Computed values

Calculations on Ta2Ru5Co (P4/mmm) (-3% biaxial strain in the (100) plane) with DFT-r2SCAN yield a volume of 13.8 Å³/atom.